First-principles data

SevenNet-l3i5 (machine-learned potential) run on LiIO3 in P63, neutral missing Li atom, 30-atom cell, μi = μi(pure element) finished: formation energy = 4.32 eV
DFT-PBE run on ordered Hf0.75Ti0.25O2 in I-42m, neutral missing Hf atom (4-fold site), 24-atom cell, μi = μi(pure element) (remark: doubtful: it includes the strain energy of another functional's geometry) finished: formation energy = 16.61 eV
SevenNet-0 (machine-learned potential) run on Li6ZnCl8 in Fm-3m, neutral Zn-on-Li antisite, 30-atom cell, from the pure elements finished: formation energy = 2.24 eV
PET-MAD-S 1.6 (machine-learned potential) run on SnSi2Ge3 in I-4m2, neutral Sn-on-Si antisite, under +1% of biaxial strain in the (001) plane, 54-atom cell, from the pure elements finished: formation energy = 0.05 eV
DFT-PBEsol run on InCl in Cmcm, neutral missing In atom, In-rich limit, 24-atom supercell finished: formation energy = 0.68 eV
PBE+D4 run on ordered InSe0.75S0.25 in P3m1, neutral S antisite on the Se site (site 3 of 3), 32-atom cell, μi = μi(pure element) (remark: doubtful: it includes the strain energy of another functional's geometry) finished: formation energy = -0.25 eV
SevenNet-0 (machine-learned potential) run on Lu2AlGaB8 in Amm2, neutral missing Lu atom, 24-atom cell, μi = μi(pure element) finished: formation energy = 3.59 eV
rVV10 run on tetragonal BiOBr in P4/nmm, neutral missing Br atom, 24-atom cell, μi = μi(pure element) finished: formation energy = 3.20 eV
DFT-r2SCAN run on ordered Sc0.5In0.5N in R-3m, neutral missing N atom, 28-atom cell, μi = μi(pure element) (remark: doubtful: it includes the strain energy of another functional's geometry) finished: formation energy = 3.44 eV
r²SCAN+rVV10 run on IrPtPd2Si4 in Pm, neutral missing Ir atom, 32-atom cell, μi = μi(pure element) (remark: doubtful: it includes the strain energy of another functional's geometry) finished: formation energy = 2.67 eV
DFT-PBEsol run on Hf2Zr2N3 in R3m, neutral missing Zr atom (site 2 of 2), 28-atom cell, μi = μi(pure element) finished: formation energy = 4.02 eV
DFT (LDA) run on Sc2InN3 in P-3m1, neutral missing N atom (next to 6 Sc), +3% equibiaxial strain in (0001) ∥ cubic {111}, supercell size: 24 atoms, pure elemental reservoirs finished: formation energy = 4.51 eV